compound	symmetry	case	method	remark	result
W(110) with 5.3 Cl per nm² on its terrace	-	etch step *WO2 + *Cl → WO2Cl(g) (the W is an adatom, and takes Cl from the terrace), 1.13 nm² cell	rev-vdW-DF2//r2SCAN+rVV10	not checked against measurements; the open-shell product is less sure	overall barrier including desorption (largest rise from any state to a later one) 5.08 eV
atomic F adsorbed on diamond(100)-(2×1), with one H on each dimer atom	-	coverage 0.99 per nm², reacted: HF (with H from the surface, unbound)	ωB97M-V//r2SCAN+rVV10	not checked against measurements	reactive adsorption energy from the gas (negative if exothermic) -1.63 eV; reactive adsorption energy (against half a free F2 molecule) -0.81 eV
gaseous PhCHO	-	name: benzaldehyde	ωB97M-V//ωB97X-D3(BJ)	-	weight of C-centered 2p orbitals in the relaxed anion's excess-electron orbital 79 %; weight of O-centered 2p orbitals in the relaxed anion's excess-electron orbital 18 %; root-mean-square (RMS) radius of the orbital occupied by the extra electron in the geometry-optimized anion 2.3 Å
adsorbed NO on Si-terminated NiSi₂(111)	-	-	detailed balance with unit sticking on r2SCAN+rVV10//rev-vdW-DF2	the same calculation in rev-vdW-DF2 missed its lab check on binding energies; the surface itself rearranges	log10 of the thermal desorption rate constant k_des in s⁻¹ at 200 °C 2.7; log10 of the thermal desorption rate constant k_des in s⁻¹ at 300 °C 5.2; log10 of the thermal desorption rate constant k_des in s⁻¹ at 400 °C 7.0
the reaction AlI3* → AlI2* + I* on Al-terminated Al3Ti(110)	-	-	harmonic transition-state theory on r2SCAN+rVV10//rev-vdW-DF2	the same calculation in rev-vdW-DF2 missed its lab check on barriers; it probably has a faster way to split	log₁₀ of the forward rate constant kf (s⁻¹) at 200 °C 12.2; log₁₀ of the forward rate constant kf (s⁻¹) at 300 °C 12.2; log₁₀ of the forward rate constant kf (s⁻¹) at 400 °C 12.2; log10 kb (s⁻¹ per site, unit coverages) at 300 °C 11.6; log10 of the probability of reaction per surface impingement from the gas at 300 °C 0.0
gas-phase reaction Al(CH3CH(CH3)O)(CH3)2 + SiH(NH2)3 → AlH(CH3CH(CH3)O)(CH3) + Si(CH3)(NH2)3	-	second reactant: a molecular model of a hydride on nitride; surface modeled: silicon nitride	ωB97X-D3(BJ)	-	length of the new aluminum–hydrogen bond in the first reaction product 1.59 Å; Mayer bond index for the Al-H bond formed in the first product 0.96; Al Hirshfeld charge (first product) 0.58 e; newly formed Si–C bond distance in product 2 1.87 Å; Mayer bond order of the new Si-C bond in the second product 1.12; net charge on Si in the second product from Hirshfeld population analysis 0.45 e
a-InGaZnO₄ (cooling rate 270 K/ps)	-	Ga atom (neighbours O at 1.77, 1.80, 1.87 and 1.88 Å; nearest metal In at 2.94 Å; 2.42 Å from the defect) at interstitial H (charge +1; as a hydroxyl; nearest metals Ga at 2.4 Å, Ga at 2.6 Å, In at 2.7 Å, In at 2.8 Å and Ga at 2.9 Å)	HSE06 on r2SCAN geometries	such values missed their lab check; a learned potential made the glass; the sign means little, as η is near 1	NQCC C_Q for Ga-71 -20.7 MHz; quadrupole asymmetry parameter η 0.86
transition state of the gas-phase reaction HN(CH3)2 + SiH(NH2)3 → H2 + Si(NH2)3(N(CH3)2)	-	singlet path; second reactant: a molecular model of a hydride on nitride; surface modeled: silicon nitride	ωB97X-D3(BJ)	-	abs(ν_imag) 1285 1/cm; r_H–Si (extra reactant–reactant bond) 1.98 Å; Mayer bond order of the additional H–Si bond between the two reactants 0.17; sum of Hirshfeld atomic charges Σq over the fragment from reactant 1 0.13 e
gas-phase dissociative ionization e⁻ + GaMe2(NH2) → GaMe(NH2)⁺ + CH3 + 2 e⁻	-	-	r2SCAN-D4//ωB97X-D3(BJ)	not checked against measurements	thermochemical threshold Eth(0 K) 9.40 eV
free pair of neutral beryllium and phosphorus atoms	-	lowest electronic state found	scalar-relativistic r2SCAN	-	ε_HOMO(R = 1.3 Å) -5.94 eV; ε_HOMO(R = 1.4 Å) -5.88 eV; ε_HOMO(R = 1.5 Å) -5.60 eV; ε_HOMO(R = 1.6 Å) -5.38 eV; ε_HOMO(R = 1.8 Å) -5.06 eV
the reaction Nb(CH3)3Cl2* + SiI3* → Nb(CH3)3Cl* + SiClI3* on Si-terminated NbSi2(10-12)	-	-	r2SCAN+rVV10//rev-vdW-DF2	this method puts whole depositions too far uphill	reaction energy for separately adsorbed reactants and products 0.63 eV
gas-phase reaction Ru(EtCp)Et(CO)2 + SiH4 → Ru(EtCp)H(CO)2 + SiH3Et	-	-	transition-state theory on ωB97M-V//PBE0-D3(BJ)	not checked against measurements; oxidative addition wasn't searched	common logarithm of the pseudo-unimolecular rate constant in s⁻¹ at 200 °C with the co-reactant at 100 Pa -31.0; common logarithm of the pseudo-unimolecular rate constant in s⁻¹ at 300 °C with the co-reactant at 100 Pa -25.1; common logarithm of the pseudo-unimolecular rate constant in s⁻¹ at 400 °C with the co-reactant at 100 Pa -21.0
N-decorated O vacancy near the interface of amorphous Al₂O₃ on amorphous InGa₃Zn₂O₈	-	4.9 Å into the amorphous InGa3Zn2O8 from interface 1	r2SCAN	one site in one model; a lower structure may be missing; includes a wider rearrangement of the stack; not checked against measurements	energy released on binding a free N atom, with the defect in charge state +2 both before and after 2.55 eV; energy required to remove the N atom to a free atom, with the Fermi level at midgap of amorphous InGa₃Zn₂O₈ 2.55 eV
bare Ru(0001) slab	-	tricarbonyl(trimethylenemethane)ruthenium adsorbed on a full inhibitor layer of (dimethylamino)trimethylsilane (bound by SiMe3(NMe2) → SiC5H14N* + ½ H2; 1.9 per nm²), less one molecule per cell,, 1.57 nm² cell	transition-state theory on r2SCAN+rVV10	not checked against measurements; with estimated vibrations	Arrhenius activation energy Ea,des for desorption of the intact molecule, T = 250 °C 3.92 eV; log10 of the pre-exponential factor for molecular desorption in s⁻¹ at 250 °C 18.2; log10 of the rate coefficient for molecular desorption in s⁻¹ at 150 °C -28.6; log10 of the rate coefficient for molecular desorption in s⁻¹ at 250 °C -19.6; log10 of the rate coefficient for molecular desorption in s⁻¹ at 350 °C -13.6
gas-phase dissociative ionization e⁻ + AcOEt → OAc⁺ (rearranged) + C2H5 + 2 e⁻	-	parent molecule: ethyl acetate	ωB97M-V//ωB97X-D3(BJ)	-	thermochemical threshold Eth(0 K) 11.43 eV
solid Al2(C7H17N2O)2(Me)4 (C7H17N2O has SMILES CN(C)CC([O-])CN(C)C)	-	molecular crystal, space group P-1, 1 formula unit per primitive cell, hypothetical packing copied from the In analogue, an ordered model of a disordered crystal	rev-vdW-DF2	-	density ρ 1.130 g/cm3
intermediate in the gas-phase exchange of ligands between TiBr₄ and BH₃ to give TiHBr₃ and BH₂Br	-	singlet, with both the old and the new bonds	ωB97X-D3(BJ)	-	separation of the boron and bromine atoms between which the reaction forms a bond 2.04 Å; MBO of the B–Br bond that forms in the reaction 0.88
orthorhombic Hf₃Cu₄Si₄	Immm	r2SCAN structure, axes a < b < c	r2SCAN + SOC	-	ρ₀λ product along a (constant mean free path approximation) 22.8 ×10⁻¹⁶ Ω m²; b-axis ρ₀λ figure of merit in the constant-mean-free-path approximation 13.4 ×10⁻¹⁶ Ω m²; c-axis ρ₀λ figure of merit in the constant-mean-free-path approximation 20.6 ×10⁻¹⁶ Ω m²; ρλ product (constant mean free path, from the direction-averaged conductivity) 18.0 ×10⁻¹⁶ Ω m²
P-4m2 phase of Si₃Ge with antimony substituted for 3.12% of its germanium atoms (3.8×10²⁰ dopants per cm³)	-	ordered alloy, periodic array of neutral dopants, at the undoped r2SCAN lattice, no spin-orbit coupling	HSE06 on r2SCAN geometries	not checked against measurements; the sampled k-points may miss some valleys	Fermi level relative to the conduction band minimum of the undoped host at the same electron concentration with a jellium background 0.301 eV
Ge2O≡Si• center near the interface of HfO₂/SiO₂ with Si₀.₇₅Ge₀.₂₅(001) coherently strained to Si	-	0.4 Å into the Si0.75Ge0.25 from interface 4, the lower (001) face of Si0.75Ge0.25 against SiO2, total charge 0, reaction: Si• + H2O → Si-OH + H	r2SCAN	one path at one site in one model; the released atom ends up bonded, not free; not checked against measurements	formation energy of the initial state from the neutral dangling bond and gas-phase H₂O -1.37 eV; transition-state energy relative to the isolated neutral dangling bond and gas-phase H₂O 0.40 eV
hexagonal molybdenum phosphide	-	-	r2SCAN + SOC + Boltzmann transport	the same calculation in r2SCAN missed its lab check	a-axis phonon-limited resistivity at 373 K 16.4 micro-ohm cm; phonon-limited electrical resistivity along c at 373 K 12.2 micro-ohm cm; average electrical resistivity over crystal directions at 373 K, phonon scattering only 14.7 micro-ohm cm
Si (silicon)	-	vacancy–Sb complex (VSi–SbSi), charge 0, spin 1/2, about Cs symmetry, nucleus: Si with 4 Si at 2.35 to 2.36 Å, 3.83 Å from the atom with the most spin, mean of 2 alike	PBEsol on HSE06 geometries	the ground state is unsure; the isotropic part lacks core polarization	²⁹Si Fermi contact term -23.1 MHz; anisotropic HF interaction constant b for ²⁹Si (defined by A∥ = a + 2b) -4.14 MHz
free pair of neutral osmium and gold atoms	-	lowest electronic state found, spin-unrestricted	scalar-relativistic r2SCAN	-	total spin squared ⟨S²⟩ at an interatomic distance of 1.6 Å 3.77; total spin squared ⟨S²⟩ at an interatomic distance of 1.8 Å 3.79; total spin squared ⟨S²⟩ at an interatomic distance of 2 Å 8.78; total spin squared ⟨S²⟩ at an interatomic distance of 2.2 Å 8.78; total spin squared ⟨S²⟩ at an interatomic distance of 2.4 Å 8.78
SiClF* → SiF* + Cl* on the Si-terminated TaSi₂(101̄2) surface	-	-	harmonic transition-state theory on r2SCAN+rVV10//rev-vdW-DF2	the same calculation in rev-vdW-DF2 missed its lab check on barriers; the saddle is mainly another motion than the bond's breaking	log₁₀ of the forward rate constant kf (s⁻¹) at 200 °C 9.1; log₁₀ of the forward rate constant kf (s⁻¹) at 300 °C 9.6; log₁₀ of the forward rate constant kf (s⁻¹) at 400 °C 9.9; log10 kb (s⁻¹ per site, unit coverages) at 300 °C 4.1
amorphous InGaZnO_x (In/Ga/Zn molar ratio 2/1/2)	-	O atom (neighbours Zn at 1.95 Å (which has 4 O), In at 2.17 Å (5 O), In at 2.23 Å (6 O), In at 2.23 Å (4 O); 3.13 Å from the defect) at an O vacancy holding one H (charge 0; as H on metal; the missing O was bonded to 2 In and 1 Zn; nearest metals Zn at 1.8 Å, In at 2.1 Å, In at 2.4 Å, Zn at 2.9 Å and Ga at 3.6 Å)	LAK on r2SCAN geometries	a learned potential made the glass; this form is never the stable one in HSE06	site-projected s spin magnetisation (PAW sphere) 0.005 electrons; spin-up minus spin-down p occupancy of the atom's PAW sphere 0.063 electrons
tetragonal PbTiO3	P4mm	P on O's site, on the 1b site with 1 Ti neighbours at a mean 1.76 Å	DD-RSH-CAM	-	minimum P–O interatomic distance in charge state +7 1.53 Å; Δr(P) from the lattice site, q = +7 2.52 Å; minimum P–Ti interatomic distance in charge state -1 2.27 Å; Δr(P) from the lattice site, q = -1 0.11 Å
surface reaction between Al(CH₃)₃Br* and MoO₂Br* giving Al(CH₃)₂Br* and MoO₂(CH₃)Br* on molybdenum (321)	-	-	rev-vdW-DF2	this method puts whole depositions too far uphill	reaction energy for separately adsorbed reactants and products -0.85 eV
GaAs (gallium(III) arsenide)	-	As vacancy, charge +3, no free-carrier scattering, 1e20 defects/cm³	PBEsol (partly with r2SCAN force constants) + T-matrix and Boltzmann transport	the same calculation in r2SCAN missed its lab check on dopants that give free carriers; the defect's scattering is probably a little low; a lower structure may have been missed; this charge state may not be the stable one	defect contribution to the mean phonon scattering rate at 0.5 THz 0.43 ns⁻¹; defect contribution to the mean phonon scattering rate at 1 THz 9.2 ns⁻¹; defect contribution to the mean phonon scattering rate at 1.5 THz 77 ns⁻¹; defect contribution to the mean phonon scattering rate at 2 THz 120 ns⁻¹; defect contribution to the mean phonon scattering rate at 3 THz 110 ns⁻¹; defect contribution to the mean phonon scattering rate at 4 THz 26 ns⁻¹
thermal ALD of WSi2 on Si-terminated tetragonal WSi2(112) from W(CO)6, then SiH4, then H2	-	doses: 10 Pa for 2 s then 100 Pa for 10 s then 100 Pa for 10 s, with 5 s purges	a mean-field microkinetic model on optB88-vdW//rev-vdW-DF2 (worse than guessing on published processes)	this model missed its lab check; growth from the precursor alone may be false; the model has no sink for the precursor's carbon, so any that stays limits growth; saturation is unsure, as dense layers rebuild the surface; unlimited, CVD-like growth from an endless supply of gas, with solid SiC favoured	net number of Si atoms deposited per unit area per cycle at 300 °C 7.2 atoms/nm²; net number of W atoms deposited per unit area per cycle at 300 °C 3.6 atoms/nm²
α-aluminum oxide	-	As dopant on an Al site (AsAl), charge 0, atom: As with 6 O at 2.03 to 2.14 Å, part of the defect	r2SCAN	-	ground-state Bader charge of As 1.75 e
amorphous InGaZnO_x (In/Ga/Zn molar ratio 3/1/2)	-	In atom (neighbours O at 2.05, 2.13, 2.17 and 2.18 Å; H at 1.84 Å; nearest metal Zn at 3.05 Å; 1.84 Å from the defect) at an O vacancy holding one H (charge 0; as H on metal; the missing O was bonded to 3 In; nearest metals In at 2.0 Å, In at 2.2 Å, In at 2.4 Å, Zn at 3.4 Å and Zn at 3.5 Å)	r2SCAN	a learned potential made the glass; it may ionize in a larger cell; this form is never the stable one in HSE06	site-projected s spin magnetisation (PAW sphere) 0.025 electrons; spin-up minus spin-down p occupancy of the atom's PAW sphere 0.027 electrons; nd↑ − nd↓ in the atom's PAW sphere 0.003 electrons
zinc-blende GeSi	-	Er dopant on a Si site (ErSi)	HSE06	-	minimum Er–Ge interatomic distance in charge state +1 2.69 Å; Δr(Er) from the lattice site, q = +1 1.04 Å; minimum Er–Ge interatomic distance in charge state 0 2.69 Å; Δr(Er) from the lattice site, q = 0 0.99 Å; minimum Er–Ge interatomic distance in charge state -1 2.75 Å; Δr(Er) from the lattice site, q = -1 1.05 Å